GGA-PBEsol gives Si substituting for Al (next to 2 As and 2 P) in Ga3Al4P2As5 (I-4m2) (1 in 8) a ΔE_sub of 1.6 eV.

HSE06 gives La-site Ba in Rb3LaCl6 (R-3) (1 in every 4 substituted) (remark: doubtful: it includes the strain energy of another functional's geometry) a ΔE_sub of 4.5 eV.

optPBE-vdW gives At-site Se in GeBrAt (P3m1) (1 in every 9 substituted) (remark: doubtful: it includes the strain energy of another functional's geometry) a ΔE_sub of 1.0 eV.

GGA-PBEsol gives N-site C (site 1 of 2) in YHf2N3 (C2/m) (1 in every 15 substituted) a ΔE_sub of 1.9 eV.

TM gives Rh-site Al in CaRhN (P42/mmc) (1 in every 8 substituted) (remark: doubtful: it includes the strain energy of another functional's geometry) a ΔE_sub of -0.8 eV.

LDA predicts that Al-site Cd in Ca2AlO4 (I4/mmm) (1 in every 5 substituted) (remark: doubtful: it includes the strain energy of another functional's geometry) has a ΔE_sub of 8.1 eV.

OFR2 predicts that S substituting for As (site 3 of 6) in In2GaAs3 (Pm) (1 in 12) (remark: doubtful: it includes the strain energy of another functional's geometry) has a ΔE_sub of -0.1 eV.

PBEsol+D3(BJ) gives Ga substituting for Al (next to 11 Al and 1 Ge) in Al8Ge (I4/mmm) (1 in 24) (remark: doubtful: it includes the strain energy of another functional's geometry) a ΔE_sub of 0.0 eV.

AM05 gives Te-site Br (site 2 of 2) in Cd5ZnS4Te2 (P3m1) (1 in every 8 substituted) (remark: doubtful: it includes the strain energy of another functional's geometry) a ΔE_sub of -0.1 eV.

SOGGA gives Ni-site Pd in MoNiAl10 (R-3) (1 in every 4 substituted) a ΔE_sub of -0.7 eV.

r2SCAN+D3(BJ) predicts that Te-site Sb in Sr2TeI2 (P-3m1) (1 in every 7 substituted) has a ΔE_sub of 2.9 eV.

r2SCAN+SOC gives Ga-site Zn in YRhGa (Pnma) (1 in every 8 substituted) (remark: doubtful: it includes the strain energy of another functional's geometry) a ΔE_sub of 0.7 eV.

GGA-PBEsol gives Si-site Fe in alpha-quartz silica (P3221) (1 in every 9 substituted) a ΔE_sub of 6.5 eV.

SOGGA11 predicts that Mg-site Cd in MgPtPdAu (Pmmm) (1 in every 8 substituted) (remark: doubtful: it includes the strain energy of another functional's geometry) has a ΔE_sub of 1.4 eV.

GGA-PBEsol gives Ag-site Cd (next to 9 Ag and 5 Sc) in Sc2Ag3 (I4/mmm) (1 in every 15 substituted) a ΔE_sub of 0.1 eV.

GGA-PBEsol gives Si-site Zn in A15 W3Si (1 in every 8 substituted) a ΔE_sub of 0.7 eV.

LAK predicts that Fe-site Mn in BaFe2Al9 (P6/mmm) (1 in every 4 substituted) (remark: doubtful: it includes the strain energy of another functional's geometry) has a ΔE_sub of -0.3 eV.

r²SCAN gives Ge-site Zn (next to 1 Ge, 2 Ir and 1 Rh) in Ca2IrRhGe4 (Amm2) (1 in every 16 substituted) a ΔE_sub of 0.1 eV.

HSE06 gives Ge substituting for As in Pd2AsTe (P21/c) (1 in 8) (remark: doubtful: it includes the strain energy of another functional's geometry) a ΔE_sub of -0.3 eV.

r2SCAN+rVV10 predicts that In-site Ni (site 2 of 2) in gamma-indium monoselenide (1 in every 14 substituted) (remark: doubtful: the run may have ended in a false, metastable or unconverged electronic or spin state) has a ΔE_sub of 2.1 eV.

PET-OMat-S (machine-learned potential) predicts that Al-site Sn in Ni5Al (Cmmm) (1 in every 6 substituted) has a ΔE_sub of 1.3 eV.

MS-B86bl predicts that P-site S in YCo2SiP (I4mm) (1 in every 5 substituted) (remark: doubtful: it includes the strain energy of another functional's geometry) has a ΔE_sub of 0.7 eV.

GGA-PBEsol predicts that Ga-site Al in orthorhombic perovskite lanthanum gallate (1 in every 8 substituted) has a ΔE_sub of -3.0 eV.

MACE-MPA-0 (machine-learned potential) predicts that O-site Se (next to 2 Ca and 2 Sn) in perovskite calcium stannate (1 in every 24 substituted) has a ΔE_sub of 4.8 eV.